{"formula": "wet-etch reaction in which liquid water breaks the Si-Si bond of silicon modeled as a Si(SiH3)2(OH)-SiH3 cluster", "case": "+3 explicit H2O, pure H2O, associative", "xc": "ωB97M-V/SMD//B3LYP-D4", "remark": "this method missed its lab check; the change with temperature is unreliable", "Gibbs energy of activation at 80 °C taken as the largest increase from the reactants or any preceding minimum [kJ/mol]": 114.1, "base-10 logarithm of the per-bond Eyring rate (s⁻¹) in neat water at 80 °C": -4.0, "Gibbs energy of activation at 160 °C taken as the largest increase from the reactants or any preceding minimum [kJ/mol]": 127.5, "base-10 logarithm of the per-bond Eyring rate (s⁻¹) in neat water at 160 °C": -2.4}
{"formula": "Si–Ge bond cleavage in SiH2(GeH3)-GeH3 (SiGe cluster model) by HF2⁻ and NH4⁺ in aqueous solution", "case": "associative reaction path, 1 M etchant as a preformed complex, 3 added explicit waters", "xc": "ωB97M-V/SMD//B3LYP-D4", "remark": "this method missed its lab check; the change with temperature is unreliable; rough, as its top isn't a saddle; ωB97M-V's barriers for Ge and SiGe are far above those from measured etch rates", "Gibbs energy of activation at 80 °C taken as the largest increase from the reactants or any preceding minimum [kJ/mol]": 95.1, "log10 k (Eyring, per bond, k in s⁻¹, 80 °C, 1 M preassociated etchant)": -1.2}